bare tetragonal W2N(001), of the β-Mo2N type, ordered monolayer of the carboxylic acid C5H10O2 (R-COOH → RCOO* + ½ H2, R = butyl), 5.46 molecules per nm², 1 per cell by BEEF-vdW on rev-vdW-DF2 geometries (remark: not checked against measurements; the uncoated surface has a lower, rebuilt form) -> reaction energy per molecule (from the uncoated surface and the gas, negative if favourable) -2.70 eV
bare Cu(100) substrate, ordered monolayer of the alcohol C12H26O (R-OH → RO* + ½ H2, R = dodecyl), 2-molecule cell, 5.26 molecules/nm² by optB88-vdW on rev-vdW-DF2 geometries (remark: not checked against measurements) -> reaction energy per molecule (from the uncoated surface and the gas, negative if favourable) -1.85 eV
bare Mo(110) substrate, ordered monolayer of the sulfonic acid C10H5F17O3S (R-SO3H → RSO3* + ½ H2, R = 1H,1H,2H,2H-perfluorodecyl), 1-molecule cell, 2.86 molecules/nm² by optB88-vdW on rev-vdW-DF2 geometries (remark: not checked against measurements) -> reaction energy per molecule (from the uncoated surface and the gas, negative if favourable) -3.67 eV
bare Al(111) substrate, ordered monolayer of the phosphonic acid C4H11O3P (R-PO(OH)2 → RPO3* + H2, R = butyl), 1-molecule cell, 4.84 molecules/nm² by optB88-vdW on rev-vdW-DF2 geometries (remark: not checked against measurements; a thicker slab binds a little more weakly; the molecules pull a cation off the surface, and may etch it) -> reaction energy per molecule (from the uncoated surface and the gas, negative if favourable) -4.73 eV
adsorbate-free AlN(10-10), ordered monolayer of the thiol C6H5F9S (R-SH → RS* + H*, R = 1H,1H,2H,2H-perfluorohexyl, H* on a surface anion), 2-molecule cell, 2.59 molecules/nm² by BEEF-vdW on rev-vdW-DF2 geometries (remark: not checked against measurements) -> reaction energy per molecule (from the uncoated surface and the gas, negative if favourable) -3.21 eV
adsorbate-free TiN(100), ordered monolayer of the thiol C6H5F9S (R-SH → RS* + ½ H2, R = 1H,1H,2H,2H-perfluorohexyl), 1-molecule cell, 2.8 molecules/nm² by BEEF-vdW on rev-vdW-DF2 geometries (remark: not checked against measurements) -> reaction energy per molecule (from the uncoated surface and the gas, negative if favourable) -1.44 eV, work function of the uncoated surface 3.15 eV
bare Ir(111) substrate, ordered monolayer of the thiol C12H23F3S (R-SH → RS* + ½ H2, R = 12,12,12-trifluorododecyl), 2-molecule cell, 4.49 molecules/nm² by BEEF-vdW on rev-vdW-DF2 geometries (remark: not checked against measurements; a thicker slab probably binds a little more strongly) -> reaction energy per molecule (from the uncoated surface and the gas, negative if favourable) -2.09 eV
uncovered (110) surface of SnO2 with the rutile structure, ordered monolayer of the sulfonic acid C10H5F17O3S (R-SO3H → RSO3* + H*, R = 1H,1H,2H,2H-perfluorodecyl, H* on a surface anion), 1-molecule cell, 2.33 molecules/nm² by BEEF-vdW on rev-vdW-DF2 geometries (remark: not checked against measurements; sensitive to the slab's thickness) -> reaction energy per molecule (from the uncoated surface and the gas, negative if favourable) -3.40 eV
bare Ru(0001) substrate, ordered monolayer of the alkyne C12H5F17 (R-C≡CH → RCC* + ½ H2, R = 1H,1H,2H,2H-perfluorodecyl), 1-molecule cell, 2.65 molecules/nm² by r²SCAN+rVV10 on rev-vdW-DF2 geometries (remark: not checked against measurements) -> reaction energy per molecule (from the uncoated surface and the gas, negative if favourable) -3.69 eV, work function of the uncoated surface 5.18 eV
bare Ti(0001) substrate, ordered monolayer of the amine C4H11N (R-NH2 → RNH2*, R = butyl), 2-molecule cell, 3.85 molecules/nm² by rev-vdW-DF2 (remark: not checked against measurements; r2SCAN+rVV10's magnetism here may be an artefact; without spin, though the layer may be magnetic) -> reaction energy per molecule (from the uncoated surface and the gas, negative if favourable) -1.39 eV, reaction energy per area (from the uncoated surface and the gas, negative if favourable) -5.3 eV/nm²
adsorbate-free GaN(10-10), ordered monolayer of the amine C6H7N (R-NH2 → RNH2*, R = phenyl), 2-molecule cell, 4.06 molecules/nm² by optB88-vdW on rev-vdW-DF2 geometries (remark: not checked against measurements; protons moved, so the layer isn't quite the equation's product) -> reaction energy per molecule (from the uncoated surface and the gas, negative if favourable) -2.61 eV
bare Nb(110) substrate, ordered monolayer of the phosphonic acid C18H39O3P (R-PO(OH)2 → RPO3H* + ½ H2, R = octadecyl), 1-molecule cell, 4.34 molecules/nm² by optB88-vdW on rev-vdW-DF2 geometries (remark: not checked against measurements) -> reaction energy per molecule (from the uncoated surface and the gas, negative if favourable) -5.21 eV
bare Pt(111) substrate, ordered monolayer of the sulfonic acid C12H26O3S (R-SO3H → RSO3* + ½ H2, R = dodecyl), 1-molecule cell, 3.75 molecules/nm² by r²SCAN+rVV10 on rev-vdW-DF2 geometries (remark: not checked against measurements) -> reaction energy per molecule (from the uncoated surface and the gas, negative if favourable) -1.59 eV, work function of the uncoated surface 5.84 eV
bare tetragonal SrTiO3(001), SrO-ended, ordered monolayer of the phosphonic acid C12H27O3P (R-PO(OH)2 → RPO3H* + H*, R = dodecyl, H* on a surface anion), 2-molecule cell, 2.2 molecules/nm² by rev-vdW-DF2 (remark: not checked against measurements; protons moved, so the layer isn't quite the equation's product; includes a rearrangement of the surface) -> reaction energy per molecule (from the uncoated surface and the gas, negative if favourable) -4.17 eV, reaction energy per area (from the uncoated surface and the gas, negative if favourable) -9.2 eV/nm²
H-capped diamond(111), each top C atom bonded to exactly one H, ordered monolayer of the alkene C8H8 (C-H* + R-CH=CH2 → C-CH2CH2R*, R = phenyl), 2-molecule cell, 4.56 molecules/nm² by rev-vdW-DF2 (remark: not checked against measurements) -> reaction energy per molecule (from the uncoated surface and the gas, negative if favourable) -0.65 eV, reaction energy per area (from the uncoated surface and the gas, negative if favourable) -3.0 eV/nm²
adsorbate-free ZrN(100), ordered monolayer of the amine C4H11N (R-NH2 → RNH2*, R = butyl), 1-molecule cell, 3.18 molecules/nm² by rev-vdW-DF2 (remark: not checked against measurements) -> reaction energy per molecule (from the uncoated surface and the gas, negative if favourable) -1.31 eV, reaction energy per area (from the uncoated surface and the gas, negative if favourable) -4.2 eV/nm², work function of the uncoated surface 2.73 eV
bare Rh(111) substrate, ordered monolayer of the carboxylic acid C11H5F17O2 (R-COOH → RCOO* + ½ H2, R = 1H,1H,2H,2H-perfluorodecyl), 1-molecule cell, 2.68 molecules/nm² by r²SCAN+rVV10 on rev-vdW-DF2 geometries (remark: not checked against measurements) -> reaction energy per molecule (from the uncoated surface and the gas, negative if favourable) -1.90 eV, work function of the uncoated surface 5.24 eV
bare Ag(111), ordered monolayer of the phosphonic acid C10H6F17O3P (R-PO(OH)2 → RPO3* + H2, R = 1H,1H,2H,2H-perfluorodecyl), 2.32 molecules per nm², 1 per cell by BEEF-vdW on rev-vdW-DF2 geometries (remark: not checked against measurements) -> reaction energy per molecule (from the uncoated surface and the gas, negative if favourable) -0.35 eV, work function of the uncoated surface 4.63 eV
bare m-ZrO2(001) surface, ordered monolayer of the alcohol C4H10O (R-OH → RO* + H*, R = butyl, H* on a surface anion), 2-molecule cell, 2.48 molecules/nm² by rev-vdW-DF2 (remark: not checked against measurements; the surface may rebuild to a lower form) -> reaction energy per molecule (from the uncoated surface and the gas, negative if favourable) -2.28 eV, reaction energy per area (from the uncoated surface and the gas, negative if favourable) -5.7 eV/nm²
hydroxylated α-Al2O3(1-102), with 4.1 terminal OH and 4.1 bridging OH per nm², ordered monolayer of the silanetriol C8H20O3Si (O-H* + R-Si(OH)3 → O-Si(OH)2R* + H2O, R = octyl), 4.11 molecules per nm², 1 per cell by optB88-vdW on rev-vdW-DF2 geometries (remark: not checked against measurements; the silanes aren't cross-linked; protons moved, so the layer isn't quite the equation's product) -> reaction energy per molecule (from the uncoated surface and the gas, negative if favourable) -2.69 eV
bare Au(111) substrate, ordered monolayer of the carboxylic acid C13H10O2 (R-COOH → RCOO* + ½ H2, R = biphenyl-4-yl), 2-molecule cell, 4.58 molecules/nm² by optB88-vdW on rev-vdW-DF2 geometries (remark: not checked against measurements; without the herringbone reconstruction) -> reaction energy per molecule (from the uncoated surface and the gas, negative if favourable) -0.77 eV
adsorbate-free NiAl(110), ordered monolayer of the alkyne C10H18 (R-C≡CH → RCC* + ½ H2, R = octyl), 1-molecule cell, 4.33 molecules/nm² by optB88-vdW on rev-vdW-DF2 geometries (remark: not checked against measurements) -> reaction energy per molecule (from the uncoated surface and the gas, negative if favourable) -2.01 eV
adsorbate-free β-phase Ga2O3(010), ordered monolayer of the amine C12H27N (R-NH2 → RNH2*, R = dodecyl), 1-molecule cell, 1.46 molecules/nm² by optB88-vdW on rev-vdW-DF2 geometries (remark: not checked against measurements; the uncoated surface has a lower, rebuilt form) -> reaction energy per molecule (from the uncoated surface and the gas, negative if favourable) -3.38 eV
bare Ni(111), ordered monolayer of the phosphonic acid C10H6F17O3P (R-PO(OH)2 → RPO3H* + ½ H2, R = 1H,1H,2H,2H-perfluorodecyl), 3.21 molecules per nm², 1 per cell by rev-vdW-DF2 (remark: not checked against measurements) -> reaction energy per molecule (from the uncoated surface and the gas, negative if favourable) -2.08 eV, reaction energy per area (from the uncoated surface and the gas, negative if favourable) -6.7 eV/nm², work function of the uncoated surface 5.38 eV